Calculated properties

Formula	System	Functional	Remark	Stable charge state q for any E_F in the a-In₂O₃ gap [e]
interstitial hydrogen near the interface between amorphous HfO₂ and the underlying amorphous In₂O₃	5.4 Å inside a-HfO₂ from interface 2, coordinated by 1 O (q = +1) or 2 Hf (q = -1)	r2SCAN	one site in one model; shallow levels aren't counted	1